Calculated properties

Task: estimate the r²SCAN+rVV10 result for the etch step *Zr + *OH + HCl(g) → *Zr-Cl + H2O(g) (HCl turning OH into H2O) on hydroxylated m-ZrO$_{2}$(-111) [4.5 bridging OH nm⁻²] (periodic surface cell, 1.33 nm² in area).
Answer: product-state length of the new Zr-Cl bond 2.51 angstrom